Within GGA-PBEsol, ScAg4 in I4/m (at the r2SCAN equilibrium geometry) is found to have a mean Fermi velocity vF of 6.21 ×10⁵ m/s.

Within r2SCAN on r2SCAN+rVV10 geometries, an I atom (bonded to Hf, and to Cu of the surface; one of 2 alike) of intact adsorbed HfI4 on bare Cu(111) (coverage 1.14 per nm²) is found to have a ground-state q_Bader(I) of -0.48 e, a Q_Bader of I (final state, incl. core-hole charge) of 0.00 e and a screening electrons gained by the adsorbate with the core hole (Bader count, which overstates charge transfer) of 0.73.